| crystal | case | functional | remark | segregation energy relative to the same defect in bulk TiSi₂ (negative = favourable) [eV] |
|---|---|---|---|---|
| diffusion of the Ti vacancy along the coincidence interface of C54 TiSi2(001) with Si-terminated 3C-SiC(111) | matched at 3:7 surface cells, rotated by 10.7°, SiC strained by 1.6% and 1%, with a the shortest axis and c the longest | r2SCAN | this method missed its lab check; an idealized interface; may depend on the cell's width | -2.24 |
| diffusion of the Si vacancy along the coincidence interface of C54 TiSi2(001) with Ru(0001) | matched at 1:3 surface cells, rotated by 29.9°, Ru strained by 2% and 1.4%, with a the shortest axis and c the longest | PBEsol | the same calculation in r2SCAN missed its lab check; an idealized interface | -0.58 |
| diffusion of the Si vacancy along the coincidence interface of C54 TiSi2(001) with bcc Ta(110) | matched at 6:15 surface cells, rotated by 10.7°, Ta strained by 1.6% and 0.2%, with a the shortest axis and c the longest | r2SCAN | this method missed its lab check; an idealized interface | -2.00 |
| diffusion of the Ti self-interstitial along the metastable form of the coincidence interface of C54 TiSi2(001) with N-terminated wurtzite AlN(000-1) | matched at 4:9 surface cells, rotated by 0.1°, AlN strained by 2.5% and 1.9%, with a the shortest axis and c the longest | RPBE | the same calculation in r2SCAN missed its lab check; an idealized interface; the defect's lowest form includes an antisite, and might come apart; not relaxed in its magnetic state; the clean interface may be only metastable | -3.68 |
| diffusion of the Si vacancy along the (131) twin boundary in C54 TiSi2 | with a the shortest axis and c the longest | RPBE | not checked against measurements | -1.17 |
| diffusion of the Si vacancy along the coincidence interface of C54 TiSi2(001) with two sheets of graphene | matched at 1:4 surface cells, rotated by 0.1°, graphene strained by -2.8% and -3.4%, with a the shortest axis and c the longest | r2SCAN+rVV10 | the same calculation in r2SCAN missed its lab check; an idealized interface | -1.98 |